Calculated properties

Crystal, Case, Theory, Remark, "Infrared intensity I_⊥ (per cell, field perpendicular to the surface plane) [km/mol]"
(101)-oriented alpha-cristobalite SiO2 with 4.9 Q3 Si-OH surface sites per nm², "band of the O-H stretch of hydrogen-bonded OH bonded to Si (the lower in wavenumber of 2 such; one mode per cell) at the reacting site after the step Hf-O-H* + ZnEt2 → Hf-O-ZnEt* + C2H6 (earlier: HfCl4 binds at O-H and loses Cl as HCl, then H2O replaces the grafted group's Cl with OH, releasing HCl (three times)), 1.6 nm² cell", r2SCAN+rVV10, not checked against measurements; the product may have lower forms, 340